First-principles data

Task: estimate the r²SCAN with half a core hole result for an O atom (neighbours Ga at 1.98 Å (which has 5 O), In at 2.16 Å (4 O), In at 2.22 Å (6 O), In at 2.32 Å (6 O)) in a-InGaZnO$_4$ model prepared by cooling at 3 K/ps (no defects, quench no. 2, restructured to lower energy, spectral broadening 1 eV, energy calibration based on the experimental peak position of ZnO) (remark: such values missed their lab check; a learned potential made the glass).
Answer: O K-edge absorption onset at a cross section of 0.25 Mb 531.78 eV, normalized first moment of the O K-edge XAS spectrum over 528–548 eV 538.34 eV, O K-edge XAS peak position (1st of 2 peaks) 533.5 eV and O K-edge XAS peak position (peak 2 of 2) 537.8 eV

Q: What does LAK with a full core hole on r²SCAN geometries give for an O atom (neighbours Zn at 2.07 Å (which has 4 O), In at 2.13 Å (5 O), In at 2.17 Å (6 O), In at 2.18 Å (6 O)) in amorphous multicomponent oxide with In, Ga and Zn cations in a mole ratio of 5:1:3 (undefected host, quenched structure no. 4, broadening width 1 eV, energies corrected to reproduce the experimental peak in ZnO) (remark: such values missed their lab check; a learned potential made the glass)?
A: The O K-edge absorption onset at a cross section of 0.25 Mb is 531.65 eV, the normalized first moment of the O K-edge XAS spectrum over 528–548 eV is 538.22 eV, the O K-edge XAS peak position (1st of 2 peaks) is 533.6 eV and the O K-edge XAS peak position (peak 2 of 2) is 539.0 eV.

Task: estimate the r²SCAN with half a core hole result for an O atom (of a hydroxyl; neighbours In at 2.15 Å (which has 6 O), In at 2.24 Å (5 O), In at 2.36 Å (6 O); H at 1.065 Å; 1.06 Å from the defect) at interstitial H (charge +1; as a hydroxyl; nearest metals In at 2.6 Å, In at 2.6 Å, In at 2.7 Å, In at 2.8 Å and In at 2.8 Å) in a-InZnO (In:Zn = 1:1) (spectral broadening 1 eV, measured ZnO peak used as the energy calibration standard) (remark: such values missed their lab check; a learned potential made the glass; includes a lasting rearrangement of the glass).
Answer: O K-edge absorption onset at a cross section of 0.25 Mb 532.26 eV, normalized first moment of the O K-edge XAS spectrum over 528–548 eV 539.77 eV, O K-edge XAS peak position (1st of 3 peaks) 534.0 eV, O K-edge XAS peak position (peak 2 of 3) 538.3 eV and O K-edge absorption peak energy (3rd of 3 peaks) 541.9 eV

Task: estimate the r²SCAN with a full core hole result for an O atom (neighbours Zn at 1.96 Å (which has 4 O), Zn at 2.06 Å (5 O), In at 2.11 Å (4 O), In at 2.17 Å (6 O)) in amorphous multicomponent oxide with In, Ga and Zn cations in a mole ratio of 2:1:2 (undefected host, quenched structure no. 1, broadening width 1 eV, energies corrected to reproduce the experimental peak in ZnO) (remark: such values missed their lab check; a learned potential made the glass).
Answer: O K-edge absorption onset at a cross section of 0.25 Mb 532.15 eV, normalized first moment of the O K-edge XAS spectrum over 528–548 eV 538.09 eV, O K-edge XAS peak position (1st of 2 peaks) 535.1 eV and O K-edge XAS peak position (peak 2 of 2) 540.1 eV